Computed values

Crystal	Symmetry	Functional	Calculated direct gap Eg^dir [eV]	Calculated energy gap including spin-orbit interaction [eV]
rubidium zinc bromide (Rb₂ZnBr₄)	Pnma, #62	DFT-HSE06	4.95	4.86